formula & space group & theory & remark & enthalpy of formation [eV atom⁻¹] \\
\hline
BaZn3Si & R3m & PBEsol+SOC & doubtful: it includes the strain energy of another functional's geometry & -0.05 \\
Y$_{2}$Se$_{3}$ & C2/m, no. 12 & LDA & - & -1.93 \\
La$_{4}$Pd$_{2}$Zn$_{3}$Ag$_{3}$ & Fmm2, no. 42 & r2SCAN & - & -0.51 \\
RbCl2F & P4/mmm & PBEsol & - & -1.44 \\
Ag$_{2}$CuAsS$_{4}$ & I$\bar{4}$, no. 82 & PBEsol & - & -0.14 \\
Ga2Al2AsSb3 & P3m1 & r2SCAN & - & -0.27 \\
Au$_{2}$InSn$_{7}$ & P1, no. 1 & r2SCAN & - & 0.00 \\
TaNbWCu$_{3}$ & Pm, no. 6 & LAK & doubtful: it includes the strain energy of another functional's geometry & 0.26 \\
PdCoSi$_{2}$ & P2$_{1}$, no. 4 & PBEsol & - & -0.52 \\
Ti$_{2}$Au & I4/mmm, no. 139 & RPA@r2SCAN & - & -0.36 \\
SrNiCuGa & R3m, no. 160 & HSE06 & doubtful: it includes the strain energy of another functional's geometry & -0.30 \\
ZrNbAlC & P$\bar{3}$m1, no. 164 & BEEF-vdW & - & -0.61 \\
KIrS2 & P-3m1 & r2SCAN & - & -0.89 \\
Au$_{6}$Sn$_{2}$Bi$_{3}$Sb & Amm2, no. 38 & PBEsol & - & -0.05 \\
HfSn$_{2}$GeO$_{8}$ & Cmmm, no. 65 & PBEsol & - & -2.13 \\
In$_{3}$GaSbAs$_{3}$ & R3m, no. 160 & r2SCAN+D4 & doubtful: it includes the strain energy of another functional's geometry & -0.34 \\
Cs$_{2}$KBr$_{3}$ & P$\bar{3}$m1, no. 164 & PET-MAD-S 1.6 (machine-learned potential) & - & -2.11 \\
MgSnN2 & Cm & PBEsol & - & -0.38 \\
GaAl3As2Sb2 & P-4m2 & PET-MAD-S 1.6 (machine-learned potential) & - & -0.40 \\
ZrTiAs$_{2}$ & P$\bar{6}$m2, no. 187 & PBEsol & - & -1.10 \\
AgInSn & P2/m & HSE06 & - & 0.03 \\
TeSe$_{5}$ & C2, no. 5 & PET-OMAD-S (machine-learned potential) & - & 0.00 \\
CaGe2AsP & P2/m & r2SCAN+rVV10 & - & -0.49 \\
Ir$_{2}$ZnGa & P4/mmm, no. 123 & RPA@r2SCAN & - & -0.39 \\
K$_{2}$HfF$_{4}$BrCl & Cm, no. 8 & PBEsol & - & -2.90 \\
MgZr$_{2}$Au$_{3}$ & P4/mmm, no. 123 & PET-OMAD-S (machine-learned potential) & - & -0.57 \\
Al3PAs2 & P3m1 & LDA & - & -0.51 \\
InGaAl3Sb5 & Imm2 & HSE06 & - & -0.26 \\
Ag$_{4}$Si & I$\bar{4}$2m, no. 121 & r2SCAN+D3(BJ) & - & 0.11 \\
Au$_{2}$PdIn & I4/mmm, no. 139 & rMS-RPBEl & doubtful: it includes the strain energy of another functional's geometry & -0.29 \\
Cu$_{5}$In & R32, no. 155 & LDA & doubtful: it includes the strain energy of another functional's geometry & 0.04 \\
ZrNb2Si2 & P4/mbm & vdW-DF-cx & doubtful: it includes the strain energy of another functional's geometry & -0.77 \\